DFT results

Crystal, Case, Functional, Remark, Work function of the bare surface [eV]
clean Cu(100), "ordered monolayer of the thiol C11H24OS (R-SH → RS* + ½ H2, R = 11-hydroxyundecyl), areal density 3.94 nm⁻², 1-molecule supercell", BEEF-vdW on rev-vdW-DF2 geometries, not checked against measurements, 4.77